[r2SCAN (VASP, relaxed)] P impurity occupying Si site 2 in the amorphous Ti0.50Si0.50 contact film on Si (sample 23, neighbouring atoms: 5 Ti and 2 Si): segregation energy from the bulk = -1.37 eV, shift of the electron barrier = 0.0567 eV, volume added by the dopant = 0.626 Å³
[PET-MAD (a learned potential, unrelaxed)] Sn for Si in the film (site 8, with 6 Ti and 2 Si as neighbours) at a contact of amorphous Ti0.62Si0.38 on Si, sample 1: segregation energy from the bulk = 0.607 eV
[r2SCAN (VASP, relaxed, spin orbit: False)] In_Si at the a-Ti0.50Si0.50/Si contact (plane 3, site 4, 4 Si neighbours, sample 8): segregation energy from the bulk = -0.641 eV, shift of the electron barrier = 0.511 eV, volume added by the dopant = 6.98 Å³
[HSE06+SOC] B_Si at the a-Ti0.50Si0.50/Si contact (plane 5, site 4, 4 Si neighbours, sample 1): segregation energy from the bulk = -0.752 eV, shift of the electron barrier = 0.906 eV
[PET-MAD (a learned potential, unrelaxed)] Sb dopant occupying Si site 12 in the film of an a-Ti0.33(Si,Ge)0.67-on-Si0.5Ge0.5 contact (coordination 5 Ti + 1 Ge + 1 Si, sample 1): segregation energy from the bulk = -0.96 eV
[r2SCAN (VASP, relaxed)] substitutional As on Si site 1 (1 Ge and 3 Si neighbors) in layer 2 of the a-Ti0.50(Si,Ge)0.50/Si0.5Ge0.5 interface (sample 1): segregation energy from the bulk = -0.586 eV, shift of the electron barrier = -0.322 eV, volume added by the dopant = 4.10 Å³
[PET-MAD (a learned potential, unrelaxed)] Se for Si in plane 1 (site 1, with 3 Ti, 2 Ge and 1 Si as neighbours) at a contact of amorphous Ti0.50(Si,Ge)0.50 on Si0.5Ge0.5, sample 2: segregation energy from the bulk = -1.33 eV
[PET-MAD (a learned potential, unrelaxed)] gallium impurity occupying germanium site 3 in plane 3, surrounded by 2 Ge and 2 Si, at an amorphous Ti0.50(Si,Ge)0.50 contact on Si0.5Ge0.5 (sample 10): segregation energy from the bulk = 0.0529 eV
[PET-MAD (a learned potential, unrelaxed)] silicon contacted by amorphous Ti0.50Si0.50 (wide sample 3) with Se in place of Si at site 3 of plane 5 (4 neighboring Si atoms): segregation energy from the bulk = -0.0207 eV
[r2SCAN (VASP, relaxed, k points: 4, spin orbit: False)] Sb for Si in plane 1 (site 1, with 1 Ni and 3 Si as neighbours) at a contact of amorphous Ni0.50Si0.50 on Si, sample 4: segregation energy from the bulk = -0.995 eV, shift of the electron barrier = -0.276 eV, volume added by the dopant = 6.76 Å³
[PET-MAD (a learned potential, unrelaxed)] S_Si at the a-Ti0.50(Si,Ge)0.50/Si0.5Ge0.5 interface (wide sample 1, layer 1, site 2, nearest neighbors: 2 Ge, 2 Si): segregation energy from the bulk = -1.69 eV
[r2SCAN (VASP, relaxed)] As for Si in plane 3 (site 3, with 4 Si as neighbours) at a contact of amorphous Co0.50Si0.50 on Si, sample 2: segregation energy from the bulk = -0.714 eV, shift of the electron barrier = -0.587 eV, volume added by the dopant = 2.62 Å³
[r2SCAN (VASP, relaxed)] Al_Si at the a-Ti0.62Si0.38/Si contact (sample 2, plane 1, site 2, neighbours: 3 Ti, 4 Si): segregation energy from the bulk = -1.69 eV, shift of the electron barrier = 0.108 eV, volume added by the dopant = 2.98 Å³
[HSE06+SOC] As impurity occupying Si site 13 in the amorphous Ti0.50Si0.50 contact film on Si (sample 6, neighbouring atoms: 6 Ti and 2 Si): segregation energy from the bulk = -0.783 eV, shift of the electron barrier = -0.00137 eV
[r2SCAN (VASP, unrelaxed)] Ga_Si at the a-Ti0.33Si0.67/Si contact (plane 2, site 3, 4 Si neighbours, sample 1): segregation energy from the bulk = -0.714 eV, shift of the electron barrier = 0.243 eV
[PET-MAD (a learned potential, unrelaxed)] substitutional P on Si site 3 (2 Ti, 2 Ge and 2 Si neighbors) in plane 1 of the amorphous Ti0.33(Si,Ge)0.67/Si0.5Ge0.5 interface (sample 4): segregation energy from the bulk = -0.0167 eV
[PET-MAD (a learned potential, unrelaxed)] B_Si at the a-Hf0.50Si0.50/Si contact (plane 1, site 1, 4 Si neighbours, sample 1): segregation energy from the bulk = -0.166 eV
[HSE06+SOC] Sn for Ge in plane 1 (site 4, with 2 Ti and 2 Si as neighbours) at a contact of amorphous Ti0.50(Si,Ge)0.50 on Si0.5Ge0.5, wide sample 5: segregation energy from the bulk = -0.424 eV, shift of the electron barrier = -0.0246 eV
[PET-MAD (a learned potential, unrelaxed)] In_Si at the a-Hf0.50Si0.50/Si contact (sample 3, plane 2, site 3, neighbours: 2 Hf, 4 Si): segregation energy from the bulk = -0.631 eV
[PET-MAD (a learned potential, unrelaxed)] Sb_Si at the a-Ti0.50Si0.50/Si contact (sample 16, plane 2, site 4, neighbours: 3 Ti, 3 Si): segregation energy from the bulk = -0.956 eV
[HSE06+SOC] P for Si in plane 1 (site 1, with 2 Pt and 2 Si as neighbours) at a contact of amorphous Pt0.50Si0.50 on Si, sample 2: segregation energy from the bulk = -0.973 eV, shift of the electron barrier = -0.136 eV
[r2SCAN (VASP, relaxed, force limit: 0.01, spin orbit: False)] In_Si at the a-Ti0.50(Si,Ge)0.50/Si0.5Ge0.5 interface (wide sample 7, layer 4, site 1, nearest neighbors: 2 Ge, 2 Si): segregation energy from the bulk = -0.315 eV, shift of the electron barrier = 0.271 eV, volume added by the dopant = 7.86 Å³
[r2SCAN (VASP, relaxed)] B_Si at the a-Co0.50Si0.50/Si contact (sample 4, plane 1, site 3, neighbours: 3 Co, 2 Si): segregation energy from the bulk = 0.292 eV, shift of the electron barrier = 0.129 eV, volume added by the dopant = -8.51 Å³